Simulation summary

Ru<sub>2</sub>Lu<sub>7</sub>Te<sub>2</sub> (#44) by r²SCAN => volume per atom 24.8 Å3/atom
ordered Sn<sub>0.75</sub>Ge<sub>0.25</sub>O<sub>2</sub> (#71), (001) face by band alignment in G0W0 (on r2SCAN's bands) (remark: about 0.3 eV more on a face of like energy) => G0W0 ionization potential of the most stable surface 9.19 eV, depth of the G0W0 quasiparticle conduction band edge below the vacuum level 6.21 eV
Ti<sub>2</sub>La<sub>2</sub>O<sub>7</sub> (#4), Fe<sub>Ti</sub> defect by the study of a defect (r2SCAN, against HSE06's band edges) => ΔH<sub>f</sub> of the defect at E<sub>F</sub> = E<sub>VBM</sub> + E<sub>g</sub>/2 in its most favorable growth limit 0.39 eV
ordered InSb<sub>0.125</sub>As<sub>0.875</sub> (#216), H<sub>i</sub> defect by a hydrogen-like model (on r2SCAN+rVV10's band mass) (remark: a hydrogen-like estimate) => distance of the deepest charge transition level from the closer band edge 0.00 eV, donor ionization energy 0.00 eV
KOCN (#46) by derived from HSE06, and from the study of self-trapping (r2SCAN, with the carrier's self-interaction removed), with any spin-orbit correction => theoretical E<sub>g</sub> (incl. any SOC shift) − STH level depth 4.54 eV
Bi<sub>2</sub>In<sub>5</sub>Te (#8), (001) face by RPBE => E<sub>surf</sub> 0.12 J m-2
Ga<sub>24</sub>In<sub>7</sub>ZnN<sub>32</sub> (#215) by r2SCANh => heat of formation -0.45 eV atom⁻¹
In<sub>15</sub>PtIr<sub>32</sub>B<sub>32</sub> (#12), (20-1) face by r²SCAN => E<sub>surf</sub> 1.81 J m-2
CsSb<sub>2</sub>S<sub>4</sub> (#2) by r²SCAN => D<sub>calc</sub> 3.99 g/cm3, ΔE vs. competing phases -4 meV/atom, energy of cohesion 3.13 eV atom⁻¹
In<sub>4</sub>CoLa (#63) by r²SCAN => net spin moment 0.00 μ_B/atom
CuRh<sub>2</sub> (#164) by r²SCAN => shear modulus G 110 GPa, Young's modulus (Y) 286 GPa
AlW (#129) by r²SCAN => shear modulus G 124 GPa, Young's modulus (Y) 308 GPa
Nb3In (Pm-3n), (321) surface by r²SCAN => E<sub>surf</sub> 2.06 J m-2
Y<sub>5</sub>Sb<sub>4</sub>S (#12) by r²SCAN => K<sub>0</sub> 67 GPa
AlHo<sub>3</sub>C<sub>3</sub> (#156) by r2SCAN+D4 => heat of formation -0.16 eV atom⁻¹
Be<sub>2</sub>MgN<sub>2</sub> (#164) by r2SCAN+rVV10 => net spin moment 0.00 μ_B/atom